DFT results

Within HSE06, the aluminum-manganese pair (Al_Ga–Mn_Ga) in GaN (charge -1, spin 5/2, about C1 symmetry, nucleus: Mn with 4 N at 2.07 to 2.08 Å, part of the defect and with the most spin) (remark: transition-metal guests' couplings missed their lab check; the orbital term is left out, and may be large) is found to have an isotropic ⁵⁵Mn HFC a_iso of -108 MHz and an axial hyperfine constant b(⁵⁵Mn) (A∥ = A_iso + 2b) of 0.24 MHz. Within PBEsol on HSE06 geometries, substitutional manganese (Mn_Ge) in Ge (at the measured lattice, charge -2, spin 5/2, about Td symmetry, nucleus: Mn with 4 Ge at 2.45 to 2.46 Å, part of the defect and with the most spin) (remark: transition-metal guests' couplings missed their lab check; the orbital term is left out, and may be large) is found to have an isotropic ⁵⁵Mn HFC a_iso of -29.8 MHz and an axial hyperfine constant b(⁵⁵Mn) (A∥ = A_iso + 2b) of 0.00 MHz. A manganese dopant on an aluminum site (Mn_Al) in corundum (Al2O3) (charge +1, spin 3/2, about C3 symmetry, nucleus: Mn with 6 O at 1.87 to 1.92 Å, part of the defect and with the most spin) was studied in HSE06 (remark: transition-metal guests' couplings missed their lab check; the orbital term is left out, and may be large), where its isotropic ⁵⁵Mn HFC a_iso equals -122 MHz and its axial hyperfine constant b(⁵⁵Mn) (A∥ = A_iso + 2b) equals 1.10 MHz. Within DD-PBE0 on HSE06 geometries, Mn on B's site in BN (F-43m) (charge -1, spin 5/2, about Td symmetry, nucleus: Mn with 4 N at 1.86 Å, part of the defect and with the most spin) (remark: transition-metal guests' couplings missed their lab check; the orbital term is left out, and may be large) is found to have an isotropic ⁵⁵Mn HFC a_iso of -82.0 MHz and an axial hyperfine constant b(⁵⁵Mn) (A∥ = A_iso + 2b) of 0.00 MHz.